At the DD-PBE0 level, the N-for-O substitution in amorphous In-Zn oxide with 1 In to every 1 Zn (at an O site originally bonded to Zn at 1.96 Å, In at 2.09 Å, In at 2.14 Å, Zn at 2.22 Å) (remark: a learned potential made the glass; not checked against measurements, and a related check on crystals missed; a single hole may be bound too weakly; one site in one model; includes a lasting rearrangement of the glass) shows an effective correlation energy U of 0.09 eV. At the harmonic transition-state theory on RPBE//rev-vdW-DF2 level, the reaction Pt(acac)* → Pt(CH3C(O)CHC(CH2)O)* + H* on Pt(111) (acac: acetylacetonate) shows a log10 of the forward rate coefficient in s⁻¹ at 200 °C of -5.8, a log10 of the forward rate coefficient in s⁻¹ at 300 °C of -2.8, a log10 of the forward rate coefficient in s⁻¹ at 400 °C of -0.7 and a log10 of the site-normalized backward rate constant in s⁻¹ at unit coverages, 300 °C of 4.5.